Computed values

CrCoRh6 in P4/mmm, no. 123, neutral Cr monovacancy, μ_Cr at the Cr-rich limit; r²SCAN; formation energy before relaxation: 2.71 eV; change in net magnetisation: 2.2 Bohr magnetons
Si2Se3S in Cm, no. 8, S-site N, in the growth regime where the defect forms most readily; r2SCAN+rVV10 with HSE06 band edges (remark: further charges may be stable); E_form (EF at midgap): 2.28 eV